Within hybrid DFT (HSE06), trigonal Mg<sub>3</sub>AgCu<sub>2</sub> (P-3m1) is found to have a density of states N(E) averaged over approximately E<sub>F</sub> ± 0.2 eV of 0.258 states/eV per atom.
monoclinic Si<sub>3</sub>C (C2/m) (+0.75% (001) biaxial strain) was studied in DFT (r2SCAN), where its density of states N(E) averaged over approximately E<sub>F</sub> ± 0.2 eV equals 0.183 states/eV per atom.
Within optB88-vdW, CoZn5 (R32) is found to have a density of states N(E) averaged over approximately E<sub>F</sub> ± 0.2 eV of 0.432 states/eV per atom.
rhombohedral Sn<sub>2</sub>CSi (R3m) was studied in DFT-PBEsol (remark: doubtful), where its density of states N(E) averaged over approximately E<sub>F</sub> ± 0.2 eV equals 0.384 states/eV per atom.